Calculated properties

Task: estimate the r²SCAN+SOC result for Y4O (Pm-3m).
Answer: density of states within about 0.4 eV of the Fermi level 1.180 states/eV per atom

Task: estimate the vdW-DF2 result for Fe(Pt) in platinum (Fm-3m) (1 out of 27).
Answer: spin polarisation near the Fermi level -7.08 % and largest spin moment on one atom 3.301 μB

Q: What does r²SCAN-L give for Hf(Lu) in Lu4NiGa12 (Im-3m) (1 out of 8)?
A: The density of states within about 0.4 eV of the Fermi level is 0.282 states/eV per atom.

Task: estimate the LDA result for Pt3Ga (I4/mcm).
Answer: density of states within about 0.2 eV of the Fermi level 0.542 states/eV per atom

Q: What does MACE-MPA-0 (machine-learned potential) give for Va(Zn)^{×} (site 3 of 4) in CdZn4Se2Te3 (Cm) (30 atoms per supercell, pure elements as reference)?
A: The defect formation energy is 1.71 eV.

Q: What does r2SCAN give for the (11-20) face of La2NiCuGe2 (P-6m2) (6.2 Å thick)?
A: The surface energy is 1.35 J/m2.

Q: What does HSE06 give for the (100) face of RbMgAgTe2 (I-4m2) (9.0 Å thick)?
A: The mean distance to the nearest neighbour is 2.941 Å and the shortest distance between two atoms is 2.678 Å.

Task: estimate the r2SCAN result for the (100) face of Ba2Ag (I4/mmm) (12.2 Å thick).
Answer: work function 2.61 eV